When Ge₂Mo (P6₂22, #180) is calculated with r2SCAN, the shortest Ge–Ge bond length is 2.65 Å and the Mo–Ge nearest-neighbor distance is 2.65 Å.
When LiNp₂O₈Sr (C2/m, #12) is calculated with r2SCAN, the magnetic moment per atom is 0.08 μB/atom.
We ran r²SCAN+U on F₉Mn₂PbRb₃ (P3̄m1, #164) and found that its E_f is -2.91 eV atom⁻¹.
When B₄Rh₄Y (P4₂/n, #86) is calculated with r2SCAN, the g(EF) is 0.24 per eV per atom.
When BaGa₄Rh (Pmma, #51) is calculated with r2SCAN, the g(EF) is 0.35 per eV per atom.
When Mo₃Ta₂W (Cmmm, #65) is calculated with r2SCAN, the average QTAIM charge of Ta is 0.61 e, the average QTAIM charge of W is -0.17 e and the average QTAIM charge of Mo is -0.35 e.
We ran r²SCAN shifted to the HSE06 gap on DyMoO4F (P21/c) and found that its zero-frequency electronic refractive index is 1.96, its clamped-ion dielectric permittivity ε(∞) is 3.82, its RI at 589 nm is 2.00, its birefringence Δn at long wavelengths is 0.066, its birefringence (λ = 589 nm) is 0.073 and its constringence is 32.
We ran r2SCAN on YScZr2N4 (Imma) and found that its single-crystal elastic constant C44 is 154 GPa, its single-crystal elastic constant C55 is 153 GPa and its single-crystal elastic constant C66 is 179 GPa.